{"compound": "reaction Rh(cyclo[CCHCHCHCH])(CO)2* → Rh(CO)2* + cyclo[CCHCHCHCH]* on Si-terminated MnP-type RhSi(011) (axes b < a < c)", "method": "harmonic transition-state theory on optB88-vdW//rev-vdW-DF2", "remark": "the same calculation in rev-vdW-DF2 missed its lab check on barriers; an adsorbate's ring lies on the surface, and has nearly left its metal", "lg(k_fwd/s⁻¹) at 200 °C": 7.0, "lg(k_fwd/s⁻¹) at 300 °C": 8.1, "lg(k_fwd/s⁻¹) at 400 °C": 8.8}
{"compound": "transition state of the gas-phase ligand exchange Rh(MeCp)(chd) + AlCl3 → Rh(chd)Cl + Al(MeCp)Cl2", "system": "singlet path, step 1 of 2; chd: 1,3-cyclohexadiene", "method": "ωB97X-D3(BJ)", "Al-C bond distance (bond that forms during the reaction) [Å]": 2.04, "Mayer bond order (MBO) of the Al–C bond created during the reaction": 0.75}